Calculated properties

compound	space group	system	theory	remark	result	expt.
Cu8O3S	No. 111	uniaxial strain ∥ [110]: -1%	DFT (PBEsol)	-	cell parameter a 4.335 Å; cell parameter along the c axis 8.953 Å; theoretical density 5.810 g/cm^3; average distance from each atom to its closest neighbor 1.856 Å; min. Cu–1NN distance 1.829 Å; distance from copper to the furthest atom in its first coordination sphere 1.843 Å	-
InGaSbAs	R3m	-	DFT (PBE)	without LO-TO splitting	highest phonon wavenumber at q = 0 (without LO–TO splitting) 228 1/cm	-
Ga4PAsSb2	Pm	-	DFT (PBEsol)	-	formation enthalpy -0.21 eV atom⁻¹	-
orthorhombic Sb2Se3	-	-2.25% isotropic strain within the (100) plane	r2SCAN+D4	-	calculated Eg (direct) 1.045 eV	unstrained Sb2Se3 (orthorhombic, Pnma): smallest direct gap 1.17 eV (298 K)